Calculated properties

Compound & Symmetry & Case & Functional & Remark & Electron affinity [eV] \\
\hline
SrCaZnAs2 & Cmc21 & (100) surface, 8.5 Å film & r²SCAN & - & 2.9 \\
RbSb(001) surface & No. 19 & 12.7 Å slab & PBEsol & - & 1.5 \\
KBr3(001) surface & No. 2 & 7.0 Å slab & HSE06 & - & 3.6 \\
YInV2O8(100) surface & No. 119 & 10.5 Å slab & PBEsol & - & 4.8 \\
Cd3Hg2Se2Te3 & Cm & (010) surface, 6.7 Å film & HSEsol & - & 4.0 \\
ZrTiSnS6 & - & two-dimensional (2D) nanosheet & PBEsol & - & 5.9 \\
NaAlSe2(001) surface & No. 12 & 5.6 Å slab & r²SCAN & - & 3.6 \\
ordered Si0.5Sn0.5(001) surface & No. 199 & H-terminated 3.6 Å slab & HSE06 & - & 2.9 \\
Li2CaI4 & C2/m & (110) surface, 4.3 Å film & PBEsol & - & 2.7 \\
ZrSnO4(001) surface & No. 15 & 7.6 Å slab & LDA & - & 4.5 \\
Cd2HgTe3 & Cmc21 & (100) surface, 13.8 Å film & PBEsol & - & 4.2 \\
Mg2ZnO3(110) surface & No. 36 & 9.8 Å slab & HLE17 & - & 3.6 \\
Au2BrI & P42cm & sheet, 1 layer & LDA & doubtful & 3.3 \\
Ca3SeC3 & P-6m2 & (11-20) surface, 6.1 Å film & sX-LDA & - & 3.1 \\
Ba3MgGe2(010) surface & No. 72 & 23.0 Å slab & LDA & - & 2.2 \\
GaBNP & - & In-for-Ga substitution in a sheet, 1/8 substitution & LDA & - & 4.3 \\